First-principles data

## gas-phase dissociative ionization e⁻ + Ru(vtms)(CO)4 → Ru(CO)4⁺ + SiMe3(vinyl) + 2 e⁻, vtms: vinyltrimethylsilane
ωB97M-V//ωB97X-D3(BJ) results
remark: not checked against measurements; far from the other functionals
thermodynamic threshold (T = 0 K): 8.45 eV

## the gas-phase ion-pair formation e⁻ + NbCl5(NHMe2) → NbCl5⁻ + HNMe2⁺ + e⁻
PBE0-D3(BJ)//ωB97X-D3(BJ) results
remark: not checked against measurements
thermodynamic threshold (T = 0 K): 6.05 eV

## gas-phase dissociative electron attachment e⁻ + Hf(NMe2)3(NSi2H6) → Hf(NMe2)3 + NSi2H6⁻
r2SCAN-D4//ωB97X-D3(BJ) results
remark: not checked against measurements
thermodynamic threshold (T = 0 K): 2.02 eV

## gas-phase dissociative electron attachment e⁻ + BCl2(hmds) → BCl(hmds) + Cl⁻, hmds: bis(trimethylsilyl)amido
ωB97M-V//ωB97X-D3(BJ) results
remark: not checked against measurements
thermodynamic threshold (T = 0 K): 1.47 eV

## the gas-phase ion-pair formation e⁻ + MgCp(SiH3) → MgCp⁺ + SiH3⁻ + e⁻
B2GP-PLYP-D3(BJ)//ωB97X-D3(BJ) results
remark: not checked against measurements
thermodynamic threshold (T = 0 K): 7.92 eV

## the gas-phase dissociative electron attachment e⁻ + WO2Et2 → WO2Et⁻ (rearranged) + C2H5
CCSD(T)//ωB97X-D3(BJ) results
remark: not checked against measurements
thermodynamic threshold (T = 0 K): 0.14 eV

## W(CO)<sub>4</sub>⁻/W(CO)<sub>4</sub>(thf) DEA channel (gas phase, intact THF as the neutral fragment), thf: tetrahydrofuran
B2GP-PLYP-D3(BJ)//ωB97X-D3(BJ) results
remark: not checked against measurements
thermodynamic threshold (T = 0 K): -0.25 eV

## gas-phase dissociative electron attachment e⁻ + AsMe2(NEtMe) → AsMe(NEtMe)⁻ + CH3
B2GP-PLYP-D3(BJ)//ωB97X-D3(BJ) results
remark: not checked against measurements
thermodynamic threshold (T = 0 K): 1.88 eV

## gas-phase ion-pair formation e⁻ + SnH3(NMe2) → SnH3⁻ + NMe2⁺ (rearranged) + e⁻
r2SCAN-D4//ωB97X-D3(BJ) results
remark: not checked against measurements
thermodynamic threshold (T = 0 K): 6.40 eV

## gas-phase dissociative ionization e⁻ + Ni(EtCp)H → Ni(EtCp) + H⁺ + 2 e⁻
CCSD(T)//ωB97X-D3(BJ) results
remark: not checked against measurements
thermodynamic threshold (T = 0 K): 16.43 eV

## gas-phase dissociative ionization e⁻ + SiF3(OSiMe3) → SiF3 + OSiMe3⁺ (rearranged) + 2 e⁻
CCSD(T)//ωB97X-D3(BJ) results
remark: not checked against measurements
thermodynamic threshold (T = 0 K): 12.39 eV

## the gas-phase ion-pair formation e⁻ + SbH(iPr)2 → Sb(iPr)2⁺ + H⁻ + e⁻
CCSD(T)//ωB97X-D3(BJ) results
remark: not checked against measurements
thermodynamic threshold (T = 0 K): 9.24 eV

## gas-phase DEA to PH<sub>2</sub>(hmds) forming PH<sub>2</sub> + hmds⁻, hmds: bis(trimethylsilyl)amido
B2GP-PLYP-D3(BJ)//ωB97X-D3(BJ) results
remark: not checked against measurements
thermodynamic threshold (T = 0 K): 0.79 eV

## gas-phase dissociative electron attachment e⁻ + RhCp(vtms) → Rh(vtms)⁻ + Cp, vtms: vinyltrimethylsilane
ωB97M-V//ωB97X-D3(BJ) results
remark: not checked against measurements
thermodynamic threshold (T = 0 K): 2.88 eV

## the gas-phase dissociative ionization e⁻ + PMe2(NEt2) → PMe(NEt2)⁺ + CH3 + 2 e⁻
CCSD(T)//ωB97X-D3(BJ) results
remark: not checked against measurements
thermodynamic threshold (T = 0 K): 8.93 eV

## gas-phase ion-pair formation e⁻ + Ga(NH2)(NHtBu)2 → Ga(NHtBu)2⁺ + NH2⁻ + e⁻
r2SCAN-D4//ωB97X-D3(BJ) results
remark: not checked against measurements
thermodynamic threshold (T = 0 K): 8.85 eV

## gas-phase dissociative electron attachment e⁻ + MoCl2(NCMe)2 → MoCl(NCMe)2⁻ + Cl, NCMe: acetonitrile
PBE0-D3(BJ)//ωB97X-D3(BJ) results
remark: not checked against measurements
thermodynamic threshold (T = 0 K): 1.57 eV

## gas-phase dissociative ionization e⁻ + SbMe2(tBu) → SbMe2 + tBu⁺ + 2 e⁻
B2GP-PLYP-D3(BJ)//ωB97X-D3(BJ) results
remark: not checked against measurements
thermodynamic threshold (T = 0 K): 8.87 eV

## the gas-phase dissociative ionization e⁻ + MgCl(NEtMe) → MgCl⁺ + NEtMe + 2 e⁻
CCSD(T)//ωB97X-D3(BJ) results
remark: not checked against measurements
thermodynamic threshold (T = 0 K): 10.73 eV

## formation of the SiH<sub>3</sub>⁺/NbF<sub>4</sub>⁻ ion pair in electron collisions with free Nb(SiH<sub>3</sub>)F<sub>4</sub> molecules
CCSD(T)//ωB97X-D3(BJ) results
remark: not checked against measurements
thermodynamic threshold (T = 0 K): 8.18 eV

## gas-phase dissociative electron attachment e⁻ + Se(OiPr)2 → Se(OiPr)⁻ + OiPr
ωB97M-V//ωB97X-D3(BJ) results
remark: not checked against measurements
thermodynamic threshold (T = 0 K): 0.64 eV

## reaction Mn(SiH3)(CO)5(g) + e⁻ → Mn(CO)5⁻(g) + SiH3(g)
B2GP-PLYP-D3(BJ)//ωB97X-D3(BJ) results
remark: not checked against measurements; the double hybrid and the other functionals disagree
thermodynamic threshold (T = 0 K): -1.02 eV

## gas-phase dissociative ionization AlCl3(thf) + e⁻ → AlCl2(thf) + Cl⁺ + 2 e⁻, thf: tetrahydrofuran
CCSD(T)//ωB97X-D3(BJ) results
remark: not checked against measurements
thermodynamic threshold (T = 0 K): 18.29 eV

## the gas-phase dissociative electron attachment e⁻ + LaCl2(OEt) → LaCl2 + OEt⁻
PBE0-D3(BJ)//ωB97X-D3(BJ) results
remark: not checked against measurements
thermodynamic threshold (T = 0 K): 3.30 eV

## gas-phase dissociative ionization e⁻ + GeH3(NEt2) → GeH3⁺ + NEt2 + 2 e⁻
CCSD(T)//ωB97X-D3(BJ) results
remark: not checked against measurements
thermodynamic threshold (T = 0 K): 11.01 eV

## gas-phase ion-pair formation e⁻ + Al(NMe2)3 → Al(NMe2)2⁻ + NMe2⁺ (rearranged) + e⁻
CCSD(T)//ωB97X-D3(BJ) results
remark: not checked against measurements
thermodynamic threshold (T = 0 K): 8.54 eV

## reaction MoCl<sub>5</sub>(NH<sub>2</sub>)(g) + e⁻ → MoCl<sub>4</sub>(NH<sub>2</sub>)⁺(g) + Cl⁻(g) + e⁻
CCSD(T)//ωB97X-D3(BJ) results
remark: not checked against measurements; some of this molecule's thresholds have a large triples correction
thermodynamic threshold (T = 0 K): 6.60 eV

## the gas-phase dissociative electron attachment e⁻ + MoO2H(iPr-amd) → MoO2H + iPr-amd⁻, iPr-amd: N,N'-diisopropylacetamidinato
B2GP-PLYP-D3(BJ)//ωB97X-D3(BJ) results
remark: not checked against measurements
thermodynamic threshold (T = 0 K): 2.98 eV

## the gas-phase dissociative electron attachment e⁻ + AlCl2(iPr-amd) → AlCl(iPr-amd) + Cl⁻, iPr-amd: N,N'-diisopropylacetamidinato
B2GP-PLYP-D3(BJ)//ωB97X-D3(BJ) results
remark: not checked against measurements
thermodynamic threshold (T = 0 K): 1.86 eV

## the gas-phase dissociative ionization e⁻ + MoO2(NH2)(iPr-amd) → MoO2(iPr-amd) + NH2⁺ + 2 e⁻, iPr-amd: N,N'-diisopropylacetamidinato
PBE0-D3(BJ)//ωB97X-D3(BJ) results
remark: not checked against measurements
thermodynamic threshold (T = 0 K): 13.80 eV

## gas-phase ion-pair formation e⁻ + BCpMe2 → BMe2⁺ + Cp⁻ + e⁻
B2GP-PLYP-D3(BJ)//ωB97X-D3(BJ) results
remark: not checked against measurements
thermodynamic threshold (T = 0 K): 7.81 eV

## the gas-phase ion-pair formation e⁻ + As(NMe2)3 → As(NMe2)2⁻ + NMe2⁺ (rearranged) + e⁻
ωB97M-V//ωB97X-D3(BJ) results
remark: not checked against measurements
thermodynamic threshold (T = 0 K): 7.33 eV